Calculated properties

Calculations on Ca4MgPb3Ge4 [P-43m] with r²SCAN yield a density of states within about 0.4 eV of the Fermi level of 0.475 states/eV per atom.